ordered Mg$_{0.5}$Cd$_{0.5}$Te in Pmc2$_{1}$, No. 26, Ag on the Mg site, 1 out of 8
functional: DFT-HSE06
computed max. energy gap near E$_{F}$: 2.127 eV
computed highest occupied to lowest unoccupied eigenvalue gap: 0.000 eV

VMoCu$_{10}$ intermetallic in C2/m, No. 12
functional: DFT-PBEsol
remark: doubtful: the cell and its end members may not have kept one structure
ΔH$_{mix}$ relative to VCu$_{5}$ (Cmmm) and MoCu$_{5}$ (Cmmm): 13.58 meV/atom

niobium chromium aluminum carbide (Nb$_{3}$CrAl$_{2}$C$_{2}$) in P3m1, No. 156, neutral antisite Al on the Nb sublattice (site 3 of 3), 32-atom host supercell, chemical potentials taken from the elemental phases
functional: PET-MAD-S 1.6 (machine-learned potential)
formation energy E$_{f}$: 1.5 eV

Ti$_{4}$TaRu intermetallic in C2/m, No. 12, (010) face, film 6.7 angstroms in thickness
functional: DFT-r2SCAN
average nearest-neighbor distance: 2.583 Å
height difference between the highest and lowest nuclei in the film: 4.521 Å
minimum atomic pair distance r$_{min}$: 2.526 Å

Ta$_{2}$Pt intermetallic in I4/mmm, No. 139, (001) face, film 12.7 angstroms in thickness
functional: DFT-r2SCAN
density of electronic states g(E) within roughly 0.2 eV on either side of the Fermi level: 1.046 states/eV per atom

Ca2PdCu4Ge3 in P-4m2, neutral Ca vacancy, 30-atom cell
functional: mBEEF
density of electronic states g(E) within roughly 0.4 eV on either side of the Fermi level: 0.407 states/eV per atom

MgAg2AsS4 in I-4
functional: MS0
density of electronic states g(E) within roughly 0.4 eV on either side of the Fermi level: 0.305 states/eV per atom

Ni$_{4}$Al intermetallic in I4/m, No. 87
functional: DFT (LDA)
remark: doubtful: it includes the strain energy of another functional's geometry
heat of formation: -0.4 eV per atom

ZrCu2Sn in P63/mmc
functional: DFT-PBEsol
bulk elastic modulus: 132 GPa

AlTa$_{4}$C$_{3}$ MAX phase, Na on the Ta site (3-fold site), 12.5% Na-doped
functional: rSCAN
density of electronic states g(E) within roughly 0.4 eV on either side of the Fermi level: 0.286 states/eV per atom

Mg3Pt7 in C2/m, (100) surface, 20.8 Å film
functional: HISS
remark: doubtful: it includes the strain energy of another functional's geometry
γ$_{surf}$: 1.5 J/m^2

Fe$_{2}$Co$_{2}$Ni$_{3}$Au$_{5}$ intermetallic in Cm, No. 8
functional: DFT-HSE06
remark: doubtful: it includes the strain energy of another functional's geometry
heat of formation: 0.0 eV per atom

calcium nickel ruthenium germanide (CaNiRuGe$_{2}$) in I-4m2, No. 119, (100) face, film 6.0 angstroms in thickness
functional: optB86b-vdW
density of electronic states g(E) within roughly 0.2 eV on either side of the Fermi level: 0.699 states/eV per atom

FeRh2Al3 in P4/mmm
functional: SevenNet-0 (machine-learned potential)
lowest optical phonon frequency at Γ (imaginary shown as negative): 101.2 cm⁻¹

neptunium chloride (NpCl$_{4}$) in I4$_{1}$/amd, No. 141, (110) face, film 14.5 angstroms in thickness
functional: SevenNet-0 (machine-learned potential)
γ$_{surf}$: 0.1 J/m^2

lanthanum rhodium palladium silicide (LaRhPdSi$_{2}$) in I-4m2, No. 119, (100) face, film 6.2 angstroms in thickness
functional: DFT-HSE06
remark: doubtful: it includes the strain energy of another functional's geometry
γ$_{surf}$: 1.4 J/m^2